Simulation summary

- N_O near the a-Al₂O₃/a-InGaZn₄O₇ interface, site with 1 Ga, 1 In and 2 Zn neighbors in amorphous InGaZn₄O₇, 6.4 Å away from interface 1: HSE06 hybrid DFT (remark: one site in one model; a metastable level; a nearby site is lower; a lower state of another sort isn't counted; includes a wider rearrangement of the stack; not converged with the cell's size; this method missed its lab check) ε(+5/+3) − E_VBM, a-InGaZn₄O₇ 1.40 eV